DFT results

With r²SCAN+rVV10, we obtain for the reaction O-SiH3* + NH2 → O-SiH2* + NH3 (hydrogen abstraction by a radical; following O-H* + SiH3(NiPr2) → O-SiH3* + HNiPr2; the grafted Si is bonded to one O of the surface) on OH-terminated α-cristobalite SiO2(101) with 4.9 OH nm⁻² as single silanols (simulation box cross-sectional area: 1.63 nm2) a TS bond length of the new N-H bond of 1.58 Å, a saddle-point distance R(Si···H) of the bond broken in the reaction of 1.57 Å and a lower limit for the imaginary reaction-coordinate frequency of the activated complex of 407 1/cm.

With r²SCAN on HSE06 geometries, we obtain for F on C's site next to a vacancy of Si in 4H-SiC (P63mc) (4H polytype, charge +2, spin 3/2, on the hexagonal site of Si and the quasi-cubic site of C, about Cs symmetry) (remark: such values missed their lab check; a state with opposed spins is lower; not HSE06's ground state; not corrected for spin contamination; values under 150 MHz may be the supercell's) an electron spin dipole-dipole part of the fine-structure parameter D of 1499 MHz and a spin-spin ZFS parameter abs(ESS) of 1 MHz.

Calculations on thermally driven ALD of Mo on Mo(110) with molybdenum 2,4-pentanedionate, Mo(C5H7O2)3, followed by O3 (doses: 10 Pa for 2 s then 100 Pa for 10 s, with 5 s purges, acac: acetylacetonate) with a mean-field microkinetic model on RPBE//rev-vdW-DF2 (worse than guessing on published processes) (remark: this model missed its lab check; the precursor already loosens a ligand as it lands; the model has no sink for the precursor's carbon, so any that stays limits growth; no sign that the precursor is stable; saturation is unsure, as dense layers rebuild the surface) yield an ALD window upper limit (scan range 50–400 °C) of 400 °C.

With r²SCAN+rVV10 on rev-vdW-DF2 geometries, we obtain for an ordered monolayer of the thiol C18H38S (R-SH → RS* + ½ H2, R = octadecyl) on bare (100)-oriented TiN surface (remark: this kind of calculation missed its lab check) a packing density with the lowest energy per molecule among 3.2, 3.74 and 4.48 of 4.48 molecules/nm².

Calculations on H2 adsorbed on Rh(111) precovered with 4.0 Cl per nm² (1.01 nm² cell) with rev-vdW-DF2 yield a Bader charge on the adsorbate (net) of 0.04 e, an adsorbate-induced work function change of -0.11 eV and a highest harmonic wavenumber of the adsorbate of 2457 1/cm.

Calculations on a free-standing 1.09 nm diameter [110] nanowire of Ta (Im-3m) (24 atoms per repeat) with PBEsol on rescaled r²SCAN geometries (remark: this method missed its lab check on elements' work functions) yield a WF of 3.75 eV.

Calculations on Ti-doped polar orthorhombic ZrO2 (Pca2₁) with Ti on 25% of cation sites (no applied stress, random alloy modelled by one Zr24Ti8O64 SQS, single-domain, axis convention: 1 the longest axis, 3 parallel to P on the fluorite-referenced branch) with DFT (LDA) (remark: not checked against measurements; functionals disagree widely) yield a piezoelectric strain coefficient d33,f of a laterally clamped film, along c of -6.12 pm/V.

With HSE06 on r²SCAN+rVV10 geometries, we obtain for Hf0.5Zr0.5O2 (polar orthorhombic Pca2₁) doped with La on 6.25% of the cation sublattice and charge-balanced by vacancies on 1.56% of O sites ((111)-oriented film at +3% biaxial strain, single Hf15Zr15La2O63 special quasirandom structure) (remark: not checked against measurements) a calculated energy gap (counting any defect levels) of 5.07 eV.

Calculations on the isolated neutral Ag–Ag diatomic system (lowest electronic state obtained, classical binary collision, repulsive part of the potential only, energy in the centre-of-mass frame) with scalar-relativistic ωB97M-V (remark: not checked against measurements) yield a transport cross section at 100 eV of 5.29 Å², a transport cross section at 300 eV of 3.37 Å², a transport cross section at 1000 eV of 1.88 Å² and a transport cross section at 3000 eV of 1.04 Å².

With a mean-field microkinetic model on RPBE//rev-vdW-DF2 (worse than guessing on published processes), we obtain for thermal ALD of RhAl on Al/Rh-terminated RhAl(110) from RhCp(CO)2, then Al(C2H5)3 (doses: 10 Pa for 2 s then 100 Pa for 10 s, with 5 s purges) (remark: this model missed its lab check; the model has no sink for the precursor's carbon, so any that stays limits growth; no growth of RhAl, with solid C favoured; that may be false, as this functional puts deposition too far uphill; not yet steady) a net Al atom uptake per ALD cycle at 200 °C of 0.00 atoms/nm², a net Rh atom uptake per ALD cycle at 200 °C of 0.010 atoms/nm², a net Al atom uptake per ALD cycle at 400 °C of 0.00 atoms/nm² and a net Rh atom uptake per ALD cycle at 400 °C of 0.00 atoms/nm².

Calculations on aqueous [Co(C2O4)(H2O)4] (octahedral, quartet, ligand bound by 2 carboxyl O; ligand, in any protonation state: oxalate) with ωB97M-V/SMD//B3LYP-D4 with 12 explicit outer waters yield an intrinsic atomic orbital charge summed over the explicit outer waters of 0.14 e.

With r²SCAN+rVV10, we obtain for polar orthorhombic (Pca21) HfO2 with Mg on 3.12% of the cation sites and compensating vacancies on 1.56% of the O sites ((001) film at +2% biaxial strain, one quasi-random Hf31MgO63 cell) a mean Born effective charge on Mg atoms of 2.25 e, a mean Born effective charge on Hf atoms of 5.16 e and a mean Born effective charge on O atoms of -2.57 e.

Calculations on the reaction O-SiMe2(NMe2)* + H2O → O-SiMe2(OH)* + HNMe2 (co-reactant's ligand exchange; following O-H* + SiMe2(NMe2)2 → O-SiMe2(NMe2)* + HNMe2; the grafted Si is bonded to one O of the surface) on hydroxylated α-Al2O3(0001), with 15.3 bridging OH per nm² (1.37 nm² cell) with transition-state theory on HSE06-D3(BJ)//r²SCAN+rVV10 (remark: r2SCAN+rVV10 missed its lab check on barriers) yield a log10 of the reaction rate per free site in s⁻¹ from the gas at 1 Torr and 100 °C of -14.4, a log10 of the reaction rate per free site in s⁻¹ from the gas at 1 Torr and 200 °C of -11.0, a log10 of the reaction rate per free site in s⁻¹ from the gas at 1 Torr and 300 °C of -8.9, a log10 of the reaction rate per free site in s⁻¹ from the gas at 1 Torr and 400 °C of -7.3, a base-10 logarithm of the rate constant (s⁻¹) at 100 °C, with the adsorbed state as the initial state of -12.0 and a base-10 logarithm of the rate constant (s⁻¹) at 200 °C, with the adsorbed state as the initial state of -7.0.

With transition-state theory on r²SCAN+rVV10, we obtain for the reaction O-H* + Si(nPr)Cl3 → O-Si(nPr)Cl2* + HCl (first ligand exchange) on hydroxylated monoclinic HfO2(-111) with 2.3×10¹⁴ cm⁻² terminal and 2.3×10¹⁴ cm⁻² bridging OH groups (slab model with a 1.31 nm² lateral cell) (remark: this method missed its lab check on barriers; a lower path may exist) a log10 of the rate constant in s⁻¹ from the start of the path at 100 °C of 5.7, a log10 of the rate constant in s⁻¹ from the start of the path at 200 °C of 7.1, a log10 of the rate constant in s⁻¹ from the start of the path at 300 °C of 8.0 and a log10 of the rate constant in s⁻¹ from the start of the path at 400 °C of 8.6.

With r²SCAN+rVV10, we obtain for the reaction Si-CH3 + HCl → Si-Cl + CH4 of one molecule with one Si-CH3 bond in organosilicate glass (SiCOH) with CH3/Si = 2/3 (Si27C18O45H54 model) (transition state of attack on Si (linked to 3 O, 1 C) with C leaving (linked to 3 H, 1 Si, at 111°/111°/111° to the bond), for one representative linkage of 1.84 Å) (remark: the glass is a bond-switching model) an imaginary vibrational frequency with the remaining glass atoms frozen of 335 1/cm, a Si–C distance (attacked atom to leaving atom) of 2.18 Å, a Si(attacked)–Cl(molecule) distance of 2.60 Å, a d(Cl_molecule–H_transferred) of 1.80 Å and a distance between the leaving-group carbon and the transferring hydrogen of 1.22 Å.

Calculations on gaseous InH2(NHMe) (name: dihydrido(methylamido)indium) with binary-encounter-Bethe (BEB) theory on Hartree-Fock orbitals with an ωB97M-V threshold (remark: not checked against measurements) yield an electron-impact total ionization cross section (TICS) at 10 eV of 0.283 Å², an electron-impact total ionization cross section (TICS) at 12 eV of 0.765 Å², an electron-impact total ionization cross section (TICS) at 15 eV of 1.91 Å², an electron-impact total ionization cross section (TICS) at 20 eV of 4.12 Å², an electron-impact total ionization cross section (TICS) at 30 eV of 7.10 Å² and an electron-impact total ionization cross section (TICS) at 50 eV of 9.71 Å².

With r²SCAN+rVV10, we obtain for the reaction Si-C + HBr → Si-Br + H-C of one molecule with one Si-C bond in amorphous SiBCN (hydrogen content 8 at.%, cell composition Si28B24N54C8H10) (at one 1.89 Å bond picked for a low transition state and as typical, with the attacked Si bonded to 2 N and 2 C, and the leaving C to 1 B and 3 Si at angles of 81°, 103° and 115° to the bond) (remark: this method missed its lab check on reaction energies; the glass is a bond-switching model; other bonds change too; this glass's gap and easiest reactions may be those of defects; the molecule splits at another bond first) an E(product) − E(empty glass) − E(free molecule) of -0.06 eV.

With r²SCAN+rVV10, we obtain for P42/nmc Sr:HfO2 (6.25% Sr on the cation sublattice, 3.12% compensating V_O on the O sublattice, dopants filling adjacent (010) cation planes in sequence, indexed in the polar-phase cell) (unstrained Hf30Sr2O62 supercell) (remark: not checked against measurements; the tetragonal cell is distorted, and is tetragonal only on average) a Hill bulk modulus, BH of 222 GPa and an isotropic aggregate shear modulus, (GV + GR)/2 of 81 GPa.

Calculations on a Si DB backed by three Si atoms near the Si(001)/HfSiO4 interface (0.5 Å into the Si from interface 2, the lower (001) face of Si against HfSiO4, total charge +1, reaction: Si-H + H on an anion → bare Si + H2) with HISS (remark: one path at one site in one model; the H2 is bound to the site; the reactants have a lower arrangement; the same calculation in HSE06 missed its lab check) yield an Ea (forward) of 1.31 eV and an energy of the final state relative to the initial state of 1.22 eV.

With r²SCAN+rVV10//rev-vdW-DF2, we obtain for the surface reaction CCC(C)CCHCO_ads → CHCC(C)CC_ads + CO_ads over Ru(10-11) (remark: not checked against measurements) an energy of reaction with all species adsorbed separately of -0.66 eV.

With DFT (r2SCAN), we obtain for substitutional Ta solute on the Ag site at a coherent (111) twin boundary in metallic silver (Fm-3m, #225) (remark: this method missed its lab check) a change in fault energy per 1% of sites, estimated for a dilute random solid solution of 1.9 mJ/m².

With harmonic transition-state theory on r²SCAN+rVV10//rev-vdW-DF2, we obtain for the reaction TiF* + H* → Ti* + HF* on Al-terminated γ-TiAl(110) (remark: the same calculation in rev-vdW-DF2 missed its lab check on barriers; the energy of spin polarization is rev-vdW-DF2's; the saddle is only one stage's, and another may be higher; DFT didn't follow the whole path; the slab's lower magnetic state isn't used) a log10 of the forward rate coefficient in s⁻¹ per surface site at 200 °C, for unit coverages of the reactants of -16.0, a log10 of the forward rate coefficient in s⁻¹ per surface site at 300 °C, for unit coverages of the reactants of -10.9, a log10 of the forward rate coefficient in s⁻¹ per surface site at 400 °C, for unit coverages of the reactants of -7.3 and a log10 of the reverse reaction rate per site in s⁻¹ at unit coverages and 300 °C of 12.3.

Calculations on gaseous SiH3I (name: iodosilane) with ωB97M-V without VV10//ωB97X-D3(BJ) yield a dipole moment μ of 1.17 D.

Calculations on an atomic I adlayer on Si-terminated HfSi(210) (b < c < a) (slab area 1.07 × 10⁻¹⁴ cm² per cell) with harmonic free energies on optB88-vdW//rev-vdW-DF2 (remark: not checked against measurements; rough, and ignores reactions) yield an equilibrium surface coverage at 200 °C under 10 Pa of I2 of 6.5 per nm², an equilibrium surface coverage at 300 °C under 10 Pa of I2 of 6.5 per nm² and an equilibrium surface coverage at 400 °C under 10 Pa of I2 of 6.5 per nm².